* dangling bond on a silicon atom with two Si and one O nearest neighbors, in the vicinity of the SiO2/Si(001) interface, 1.2 Å into the Si from interface 1, total charge +1, reaction: Si-H + H in a bond of the channel → bare Si + H2: HISS (remark: one path at one site in one model; the same calculation in HSE06 missed its lab check) energy of the transition state with respect to a lone neutral dangling bond, a free H2 molecule and a hole at the Si VBM 0.35 eV, final-state energy relative to the isolated neutral dangling bond, gas-phase H2 and a hole at the Si VBM -0.48 eV